DFT results

monoclinic Li$_{3}$Ta$_{8}$Ir$_{8}$Al$_{3}$Sn$_{5}$ (space group Cm, monoclinic), (011) surface plane
functional: DFT-r2SCAN
remark: may be polar
surface energy σ: 2.03 J/m2